DFT results

Crystal & Space group & Functional & Result \\
\hline
YScRu$_4$ & F-43m & r²SCAN & bare conduction-electron plasma energy E$_p$ 4.08 eV; lowest plasmon frequency 10.27 eV; plasmonic quality factor −ε$_1$/ε$_2$ at 633 nm 0.53; solar absorptance of an opaque sample 29 %; fraction of daylight transmitted by a 10-nm-thick film 9 %; interband ε$_2$ averaged over 800–2500 nm 59 \\
La$_2$AlSb$_4$ & P-4m2 & r2SCAN+rVV10 & bare conduction-electron plasma energy E$_p$ 4.05 eV; lowest principal unscreened plasma frequency 1.26 eV; lowest plasmon frequency 14.24 eV; solar absorptance of an opaque sample 52 %; fraction of daylight transmitted by a 10-nm-thick film 30 %; energy width ΔE of the hyperbolic window 0.24 eV \\
Hf$_5$AlPb$_2$ & I4/mcm & r²SCAN & bare conduction-electron plasma energy E$_p$ 2.35 eV; lowest principal unscreened plasma frequency 1.89 eV; lowest plasmon frequency 16.15 eV; solar absorptance of an opaque sample 48 %; fraction of daylight transmitted by a 10-nm-thick film 31 %; energy width ΔE of the hyperbolic window 0.00 eV \\
Li$_8$HgGa$_2$ & R-3m & r²SCAN & bare conduction-electron plasma energy E$_p$ 5.80 eV; lowest plasmon frequency 2.83 eV; above-plasmon transparency window width 0.00 eV; plasmonic quality factor −ε$_1$/ε$_2$ at 633 nm 2.9; solar absorptance of an opaque sample 23 %; fraction of daylight transmitted by a 10-nm-thick film 61 % \\